RPBE at r2SCAN's lattice run on 4H-SiC (P63mc), O on C's site next to Sc on Si's site, 4H polytype, charge -1, Cs symmetry finished: average distance between the defect O atom and 2 neighboring Si atoms = 1.690 angstrom